Computed values

ordered Mo1.5W1.5Pt (C2, No. 5)
functional: optB88-vdW
remark: doubtful: it includes the strain energy of another functional's geometry
mixing energy relative to Mo3Pt and W3Pt in the P2/m structure: 0.301 meV atom⁻¹